When Pt3PdGe2Si2 [Pm, no. 6] (uniaxial strain ∥ [100]: +1.6%) is calculated with PET-OMAD-S (machine-learned potential), the energy relative to the unstrained cell is 1.433 meV/atom and the uniaxial stress, positive in tension is 1.849 GPa. We ran DFT (LDA) on a 2D form of germanium(II) selenide (GeSe) (+1% equibiaxial in-plane strain) (remark: without LO-TO splitting) and found that its highest zone-center phonon is 240 cm-1. We ran DFT-PBE on GaB2N2P [P3m1, no. 156] (fixed AlB2N2P cell) and found that its elastic constant C13 is 101.5 GPa, its elastic constant C33 is 568.3 GPa, its elastic constant C44 is 140.8 GPa, its Poisson's ratio (Hill average) is 0.254, its longitudinal speed of sound in a polycrystal is 9.671 km/s and its transverse speed of sound in a polycrystal is 5.556 km/s. We ran DFT-PBEsol on a 2D form of GaSbSeTe2 and found that its work function is 4.93 eV. We ran DFT-PBEsol on copper(I) gallium oxide (CuGaO2) [Cmc21, no. 36] (under 7.5 GPa) (remark: doubtful) and found that its density of states within about 0.2 eV of the Fermi level is 0.081 states/eV per atom. When Li3Ge [Fm-3m, no. 225] (fixed In3Ge cell) is calculated with DFT-PBEsol, the mean distance to the nearest neighbour is 3.132 Å and the mean distance from the Li site to its 8 nearest neighbours is 3.132 Å. We ran DFT-PBE on a 2D form of ordered HfS0.5Se1.5 (+3% equibiaxial in-plane strain) and found that its electron affinity is 4.95 eV. When ordered In0.25Ga0.75Se0.5S0.5 [P3m1, no. 156] (+3.6% equibiaxial strain in (0001)) is calculated with PBE+D3(BJ), the energy relative to the unstrained cell is 18.83 meV/atom and the mean in-plane stress, positive in tension is 3.349 GPa.